Within RPA, on RPBE's structures, Y₂Cu₃ (010) (No. 63) (sites: 1) is found to have a ΔE_ads of H₂O at the RPA level of -0.83 eV, a ΔE_ads of NH₃ at the RPA level of -0.82 eV and a RPA adsorption energy difference (H₂O minus NH₃) of -0.02 eV.